Calculated properties

Compound & Symmetry & Case & Method & Remark & Result & observed \\
\hline
Br6Fr2W & Fm-3m, cubic & - & DFT-PBEsol & - & bulk modulus 12 GPa & - \\
AgAuCuSn & P2_1/m, monoclinic & (001) surface, 10.4 Å film & DFT-HSE06 & - & density of states within about 0.2 eV of the Fermi level 0.253 states/eV per atom & - \\
B4BaPt4 & I4/m, tetragonal & Ga_{B} defect, 1 in 12 & rev-vdW-DF2 & doubtful: it includes the strain energy of another functional's geometry & substitution energy 0.21 eV & - \\
Pd2Si & P4/nmm, tetragonal & (100) surface, 9.3 Å film & DFT-HSE06 & - & calculated band gap 0.00 eV & bulk Pd2Si (P-62m): band gap = 0 eV (a metal, no gap) \\